Bi1 O6 Pb2 Ta1 in Pmm2, no. 25 was studied in rev-vdW-DF2 (remark: doubtful), where its m<sub>h</sub>* (harmonic average over directions) equals 1.391 m₀.

ordered WS<sub>0.25</sub>Se<sub>1.75</sub> in P3m1, no. 156 was studied in DFT (LDA), where its m<sub>h</sub>* (harmonic average over directions) equals 0.908 m₀.

Within SCAN, ordered In<sub>0.5</sub>Ga<sub>0.5</sub>N in P3m1, no. 156 is found to have a m<sub>h</sub>* (harmonic average over directions) of 0.226 m₀.

Ca1 O6 Pb1 Zr2 in I-42m, no. 121 was studied in DFT-PBEsol, where its m<sub>h</sub>* (harmonic average over directions) equals 1.220 m₀.

Within DFT-PBEsol, ordered AlP<sub>0.75</sub>As<sub>0.25</sub> in Cm, no. 8 is found to have a m<sub>h</sub>* (harmonic average over directions) of 0.316 m₀.

Ga2AlN3 in P3m1 was studied in DFT-PBE, where its m<sub>h</sub>* (harmonic average over directions) equals 0.466 m₀.

Ge2 O8 Si1 Sn1 in Cmm2, no. 35 (ε<sub>biax</sub> = -1% in the (001) plane) was studied in DFT-PBE, where its m<sub>h</sub>* (harmonic average over directions) equals 1.409 m₀, its strain energy per atom equals 2.466 meV/atom and its mean in-plane stress σ<sub>∥</sub> (positive = tensile) equals -3.567 GPa.

Within PBE+D3(BJ), Al2 La1 Lu1 O6 in I-42m, no. 121 (at 1.5 gigapascals) is found to have a m<sub>h</sub>* (harmonic average over directions) of 1.101 m₀.

KInP2S7 in C2 was studied in DFT-PBEsol (remark: doubtful), where its m<sub>h</sub>* (harmonic average over directions) equals 1.071 m₀.

B1 In2 N5 Sc2 in R3m, no. 160 was studied in revPBE, where its m<sub>h</sub>* (harmonic average over directions) equals 0.677 m₀.

Li2 Nb1 O6 Ta1 in Amm2, no. 38 was studied in DFT-PBEsol, where its m<sub>h</sub>* (harmonic average over directions) equals 3.211 m₀.

Within optB88-vdW, Lu1 O7 Sc1 Si2 in C2, no. 5 (ε<sub>biax</sub> = +3.6% in the (100) plane) (remark: doubtful) is found to have a m<sub>h</sub>* (harmonic average over directions) of 3.876 m₀.

Ge1 O2 Zn1 in P4mm, no. 99 was studied in rVV10 (remark: doubtful), where its m<sub>h</sub>* (harmonic average over directions) equals 0.862 m₀.

Ge1 S3 Se1 Sn1 in P1, no. 1 (ε<sub>biax</sub> = +3% in the (001) plane) was studied in DFT-PBEsol (remark: doubtful), where its m<sub>h</sub>* (harmonic average over directions) equals 0.551 m₀.

Hf1 O6 Pb2 Zr1 in R3m, no. 160 was studied in DFT-PBE (remark: doubtful), where its m<sub>h</sub>* (harmonic average over directions) equals 0.931 m₀.

A sheet of Sc2BiSbSe4Te2 (-2% biaxial strain in its plane) was studied in WC, where its m<sub>h</sub>* (harmonic average over directions) equals 0.399 m₀.